Computed values

Q: What does DFT (r2SCAN) give for a (111)-oriented surface of H₄MnN₂O₄S (Pccn)?
A: The surface energy is 0.45 J m-2.

Task: estimate the r2SCAN+U result for a (32̄1̄2)-oriented surface of B₆BiFeO₁₈Sr₆ (R3̄).
Answer: surface energy 0.84 J m-2